First-principles data

[rev-vdW-DF2] chlorine adatom on chlorine-precovered ruthenium (0001) (5.9 × 10¹⁴ preadsorbed atoms/cm²), slab area 1.02 × 10⁻¹⁴ cm² per cell: shortest Cl–Ru bond length between adsorbate and surface = 2.41 Å